crystal & case & functional & remark & alloy formation energy referenced to the corresponding GaS and GaTe sheets [meV/atom] \\
\hline
Ga$_{3}$Te$_{2}$S & isolated sheet & GGA-PBE & doubtful: the cell and its end members may not have kept one structure & 11.66 \\